Relaxed structures from a DFT study of an O vacancy near the interface of GeO2 on Ge(111)

They can include metastable forms and reference structures, such as a clean host or a free molecule. Learned potentials proposed many of the starting structures, and made any amorphous part.

A periodic cell (Ge238H8O127, charge -2), relaxed in HSE06:
373
Lattice="10.0349 10.4286 0 -14.0489 10.4286 0 0.332 0.7601 27.855" pbc="T T T"
Ge -9.866 10.641 0.797
Ge 2.185 10.629 0.822
Ge -7.87 14.11 0.812
Ge 4.167 14.117 0.807
Ge -7.943 7.219 0.868
Ge 4.094 7.212 0.882
Ge 0.086 14.05 0.931
Ge -0.135 0.285 0.987
Ge 2.087 3.618 0.959
Ge -0.019 7.15 1.021
Ge -2.136 10.715 1.012
Ge -2.023 17.572 0.966
Ge -1.952 3.741 1.143
Ge -3.954 14.167 1.11
Ge -3.875 7.261 1.229
Ge -5.922 10.664 1.192
Ge 6.121 10.66 1.179
Ge -5.879 17.69 1.2
Ge -12.02 9.547 1.481
Ge 0.026 9.552 1.52
Ge -5.951 6.027 1.631
Ge 2.09 6.013 1.626
Ge -9.892 12.954 1.646
Ge 2.148 12.953 1.638
Ge 0.086 16.444 1.599
Ge -7.951 16.454 1.621
Ge 0.067 2.563 1.837
Ge -7.964 9.469 1.795
Ge 4.087 9.462 1.813
Ge -1.933 13.001 1.827
Ge -5.953 13.005 1.862
Ge 6.078 13 1.862
Ge -1.939 6.02 2.007
Ge -3.939 16.446 1.967
Ge -3.964 9.521 2.067
Ge 8.079 9.518 2.052
Ge -11.969 9.514 4.046
Ge -5.945 6.005 4.126
Ge 2.078 6.008 4.118
Ge 0.074 9.518 4.08
Ge -9.923 12.959 4.133
Ge 2.118 12.955 4.132
Ge -7.947 16.437 4.119
Ge 0.076 16.436 4.094
Ge -7.95 9.492 4.237
Ge 0.086 2.543 4.271
Ge 4.097 9.491 4.255
Ge -5.952 13.003 4.294
Ge -1.913 12.975 4.264
Ge 6.081 12.999 4.297
Ge -1.928 6.005 4.41
Ge 8.107 9.496 4.44
Ge -3.927 16.425 4.371
Ge -3.935 9.5 4.452
Ge 4.095 4.861 4.952
Ge -9.983 8.326 4.962
Ge 2.062 8.329 4.985
Ge -11.933 11.799 4.986
Ge -7.95 11.813 5.047
Ge 0.112 11.806 5.007
Ge 2.082 15.282 4.952
Ge -3.987 4.882 5.111
Ge 0.121 4.854 5.084
Ge -5.971 8.291 5.074
Ge 6.076 8.289 5.082
Ge -1.88 8.355 5.113
Ge 4.087 11.813 5.065
Ge 8.1 11.849 5.107
Ge -3.933 11.855 5.105
Ge -5.985 15.315 5.098
Ge -1.877 15.286 5.064
Ge -3.882 18.769 5.074
Ge 4.087 4.856 7.417
Ge -9.966 8.314 7.45
Ge 2.081 15.27 7.423
Ge 0.107 4.833 7.524
Ge -5.961 8.294 7.522
Ge 2.075 8.317 7.471
Ge 6.075 8.297 7.532
Ge -11.943 11.794 7.459
Ge -7.942 11.816 7.492
Ge -3.933 11.839 7.532
Ge 0.107 11.797 7.488
Ge 4.097 11.817 7.516
Ge 8.101 11.833 7.536
Ge -5.981 15.302 7.543
Ge -1.882 15.265 7.504
Ge -3.909 18.741 7.523
Ge -3.982 4.872 7.555
Ge -1.905 8.331 7.568
Ge -1.95 3.731 8.319
Ge 2.131 3.685 8.308
Ge -7.972 7.132 8.307
Ge 0.1 7.144 8.336
Ge 4.067 7.14 8.335
Ge -9.936 10.64 8.268
Ge -5.934 10.632 8.287
Ge 2.11 10.639 8.311
Ge 6.104 10.633 8.311
Ge 10.116 10.64 8.269
Ge -1.923 10.671 8.316
Ge -7.996 14.133 8.322
Ge 0.124 14.114 8.337
Ge -3.934 14.17 8.293
Ge -1.903 17.568 8.319
Ge -3.947 7.183 8.391
Ge 4.045 14.134 8.355
Ge -5.95 17.612 8.37
Ge -9.915 10.647 10.712
Ge -5.916 10.627 10.733
Ge -3.945 14.174 10.727
Ge -3.94 21.058 10.7
Ge -1.957 3.726 10.757
Ge 2.125 3.684 10.767
Ge -7.951 7.112 10.777
Ge 0.098 7.11 10.772
Ge 4.06 7.112 10.812
Ge 2.132 10.631 10.766
Ge 6.113 10.628 10.763
Ge -1.925 10.674 10.761
Ge -8.024 14.12 10.778
Ge 0.137 14.12 10.815
Ge 4.027 14.126 10.823
Ge -1.901 17.545 10.762
Ge -5.981 17.596 10.846
Ge -3.946 7.155 10.873
Ge 0.076 2.533 11.415
Ge -11.932 9.468 11.393
Ge 0.097 9.466 11.432
Ge -5.966 12.979 11.427
Ge -7.922 9.444 11.502
Ge -1.929 13.027 11.513
Ge 6.052 12.962 11.521
Ge 4.131 9.444 11.588
Ge -3.913 9.504 11.639
Ge 8.125 9.5 11.641
Ge -3.938 16.468 11.621
Ge -5.977 5.994 11.742
Ge -1.91 6.022 11.67
Ge 2.07 5.973 11.721
Ge -9.97 12.907 11.703
Ge 2.086 12.9 11.745
Ge -7.995 16.405 11.703
Ge 0.094 16.431 11.701
Ge 0.106 2.725 13.796
Ge -11.922 9.45 13.781
Ge 0.121 9.415 13.822
Ge -5.964 12.996 13.828
Ge -7.872 9.433 13.934
Ge 6.057 12.974 13.948
Ge -1.917 13.055 13.942
Ge 4.173 9.401 14.043
Ge -1.799 5.905 14.127
Ge -3.859 9.509 14.122
Ge 8.147 9.53 14.128
Ge -3.979 16.449 14.082
Ge 1.917 5.908 14.211
Ge -10.005 12.858 14.225
Ge -8.05 16.314 14.205
Ge 0.063 16.463 14.209
Ge -5.972 5.935 14.268
Ge 2.082 12.818 14.279
Ge -12.171 11.704 14.616
Ge -3.951 11.928 14.646
Ge 8.166 11.961 14.57
Ge 2.101 8.321 14.738
Ge -7.849 11.726 14.704
Ge -0.076 11.663 14.715
Ge -3.825 18.805 14.749
Ge -3.869 4.822 14.809
Ge -1.81 8.29 14.773
Ge -9.935 8.454 14.767
Ge -5.956 15.221 14.794
Ge 6.192 8.242 14.874
Ge -5.872 8.334 14.874
Ge 4.208 11.669 14.934
Ge -1.99 15.327 14.926
Ge 3.902 4.727 15.066
Ge 1.987 15.143 15.063
Ge 0.033 4.711 15.35
O -2.003 2.14 16.25
H -3.711 4.704 16.318
O -7.22 11.241 16.305
O -12.851 11.457 16.255
O -4.05 12.554 16.319
H -5.789 15.042 16.299
O 1.883 8.845 16.439
O -0.761 11.447 16.361
O -1.459 8.55 16.535
O -10.04 8.981 16.489
O -3.368 18.989 16.483
O 6.431 8.247 16.656
O -5.678 8.523 16.656
O 4.493 11.215 16.655
O 3.708 4.316 16.753
O 1.808 14.8 16.814
O 3.948 7.18 17.252
Ge -1.312 10.095 17.324
Ge -3.271 20.543 17.274
O -8.048 7.274 17.386
Ge -1.789 15.684 17.373
O -5.624 5.907 17.65
O -7.787 16.009 17.621
O -0.63 16.967 17.593
O 4.747 13.68 17.705
Ge 0.36 6.279 17.809
Ge 5.607 7.189 17.775
Ge -6.389 7.459 17.833
Ge -9.632 7.891 17.794
O 9.146 10.426 17.832
Ge 8.282 11.939 17.832
Ge 2.639 8.182 17.869
O -2.92 10.453 17.924
Ge -3.881 11.907 17.91
Ge -7.091 11.703 17.959
Ge 2.478 4.236 18.131
Ge 5.054 12.011 18.102
O -7.805 13.274 18.088
O -0.832 14.352 18.054
Ge 0.899 14.287 18.195
O -3.182 16.198 18.297
O 6.706 11.67 18.518
O 1.242 12.598 18.504
O -11.278 12.886 18.491
O -0.14 10.009 18.612
O -12.162 10.098 18.582
O -5.465 11.646 18.562
O -0.804 2.688 18.714
Ge -5.069 4.643 18.704
O 1.477 7.34 18.805
O 3.464 9.393 18.78
O -7.95 10.488 18.838
O -3.061 13.129 18.841
Ge -7.318 14.784 18.77
O -5.576 14.835 18.863
O -3.375 4.765 19.041
O -0.9 6.144 19.062
O -5.429 17.654 19.306
O 5.825 7.668 19.433
O -9.681 8.47 19.43
Ge -4.541 16.144 19.365
O 3.521 4.968 19.48
O -6.204 7.928 19.492
Ge 0.453 11.391 19.499
Ge -11.692 11.549 19.473
O -3.353 7.528 19.579
O 4.244 11.773 19.634
O 1.422 15.244 19.569
Ge -2.441 6.046 19.776
Ge -9.027 9.958 20.079
Ge 3.334 10.397 20.177
O 4.172 14.933 20.253
Ge -6.712 18.332 20.275
Ge -0.315 2.521 20.384
Ge -4.734 8.166 20.412
O 7.53 9.625 20.35
O -10.306 11.068 20.434
O -0.883 11.969 20.438
Ge -2.26 13.017 20.382
O -7.917 14.879 20.401
O -4.589 9.889 20.471
O 1.023 1.433 20.563
O 1.694 10.816 20.574
Ge -9.6 15.103 20.871
Ge 2.551 15.06 20.868
O 0.185 4.05 21.02
O -1.682 14.548 20.955
O -4.111 15.932 21.03
O 8.315 12.326 21.21
O -2.154 5.676 21.458
O -8.121 9.702 21.542
O -3.521 12.46 21.454
O 4.035 9.645 21.565
Ge 7.791 10.732 21.655
O -1.652 17.245 21.654
O 0.52 6.689 21.808
Ge -4.224 10.916 21.815
O -6.817 17.548 21.839
O -4.879 7.277 21.914
O -10.12 13.749 21.87
O 2.153 13.701 21.897
Ge -2.586 15.755 21.852
O 2.527 16.484 21.867
Ge -0.543 5.288 22.031
O 4.517 6.042 21.962
O 9.119 10.011 22.54
O 0.204 9.517 22.591
O -2.951 10.002 22.591
O 6.35 10.888 22.611
O -1.804 20.023 22.563
O -5.686 11.134 22.721
Ge 5.879 6.657 22.84
Ge -6.23 6.712 22.853
Ge -1.264 18.393 22.885
Ge 0.846 7.929 22.956
O -9.608 8.011 23.248
Ge -8.244 9.093 23.164
Ge 3.93 9.082 23.2
O 2.527 8.058 23.348
O 0.179 12.289 23.307
H -2.816 15.376 23.294
O -12.014 12.333 23.392
H -0.628 4.827 23.465
H 6.565 11.163 23.511
Ge 1.476 13.439 23.471
Ge -10.697 13.476 23.468
O -6.892 8.107 23.649
O 5.288 8.089 23.644
H -5.494 11.262 23.658
Ge -12.055 10.68 23.916
Ge 0.069 10.658 23.903
O -5.752 5.477 24.031
O -7.676 15.879 24.047
O 2.727 4.505 24.209
Ge 9.098 9.82 24.246
O 0.819 14.9 24.172
Ge -2.868 9.825 24.297
O -2.157 17.923 24.318
O -0.078 7.523 24.392
O -8.163 10.364 24.36
O 3.994 10.358 24.399
O -5.318 18.584 24.534
O -3.166 8.149 24.578
O -9.469 12.875 24.576
O 2.668 12.85 24.615
O -1.356 10.439 24.853
O -3.424 20.764 24.856
O -4.086 10.843 25.018
O 7.922 10.895 24.956
O -10.831 10.398 25.13
O 1.29 10.379 25.118
Ge 2.792 11.235 25.298
Ge -9.333 11.27 25.273
O -4.069 13.525 25.742
O -2.059 3.115 25.758
Ge 2.912 5.087 25.832
Ge -5.894 5.529 25.781
Ge 0.918 15.523 25.793
Ge -7.886 15.92 25.784
Ge -1.607 17.218 25.794
O -0.153 5.161 25.95
O -2.854 5.766 25.918
Ge 0.423 6.806 25.872
O -2.17 15.569 25.878
O -4.844 16.211 25.869
O 0.119 17.067 25.88
O 2.146 6.642 26.005
Ge -5.571 17.777 26.035
Ge -3.535 7.351 26.057
O 4.516 5.527 26.295
O -5.247 7.079 26.264
O 2.495 16.008 26.306
O -7.264 17.465 26.319
Ge -3.933 11.909 26.386
Ge 8.096 11.911 26.361
Ge -3.715 15.045 26.544
Ge -1.703 4.619 26.584
O -7.223 14.714 26.884
O 4.796 14.743 26.873
O 3.133 11.344 26.987
O -8.944 11.385 26.953
O 0.34 14.434 27.023
O 2.35 3.985 27.057
O -0.148 7.814 27.15
O -2.146 18.218 27.093
O -0.404 1.298 27.172
H -7.623 8.133 27.207
H 4.401 8.126 27.22
O -2.398 11.738 27.196
O -5.356 11.471 27.283
O 6.682 11.46 27.268
O -5.11 18.806 27.344
O -3.104 8.378 27.377
